crystal, case, functional, remark, decadic logarithm of the reactive sticking coefficient at 300 °C in the absence of blocking by the layer
elementary step *O3 → *O2 + *O on Rh(211) in the presence of 1.7 adsorbed MeCp per nm², 1.78 nm² cell, harmonic transition-state theory on r2SCAN+rVV10//rev-vdW-DF2, the same calculation in rev-vdW-DF2 missed its lab check on clean surfaces' barriers; the layer has a lower arrangement that the search missed; no saddle was found on the path; the slab's lower magnetic state isn't used, 0.0